DFT results

At the r²SCAN+rVV10 level, Ag3TeS4 (I-42m) shows a reflectance at 450 nm of 32 %, a reflectance at 550 nm of 34 %, a reflectance at 633 nm of 32 % and a reflectance at 650 nm of 33 %. At the r2SCAN level, Ca1 La1 Mg10 (Pmmm, No. 47) shows a reflectance at 450 nm of 72 %, a reflectance at 550 nm of 69 %, a reflectance at 633 nm of 71 % and a reflectance at 650 nm of 71 %. At the r2SCAN level, Mg3 Rh2 Sn2 (R-3m, No. 166) shows a reflectance at 450 nm of 51 %, a reflectance at 550 nm of 50 %, a reflectance at 633 nm of 52 % and a reflectance at 650 nm of 53 %. According to r2SCAN, V3WMo (C2/m) has a reflectance at 450 nm of 56 %, a reflectance at 550 nm of 58 %, a reflectance at 633 nm of 59 % and a reflectance at 650 nm of 60 %. According to r2SCAN, Mg1 Sr1 Zn11 (C2/m, No. 12) has a reflectance at 450 nm of 77 %, a reflectance at 550 nm of 77 %, a reflectance at 633 nm of 77 % and a reflectance at 650 nm of 77 %. According to r2SCAN, Al4 La3 (Immm, No. 71) has a reflectance at 450 nm of 53 %, a reflectance at 550 nm of 53 %, a reflectance at 633 nm of 53 % and a reflectance at 650 nm of 52 %. According to r2SCAN, Au1 Pd1 Sc1 Y1 (F-43m, No. 216) has a reflectance at 450 nm of 24 %, a reflectance at 550 nm of 50 %, a reflectance at 633 nm of 57 % and a reflectance at 650 nm of 58 %. At the r2SCAN level, Ir1 Pt1 Zn6 (Pmm2, No. 25) shows a reflectance at 450 nm of 50 %, a reflectance at 550 nm of 56 %, a reflectance at 633 nm of 63 % and a reflectance at 650 nm of 64 %.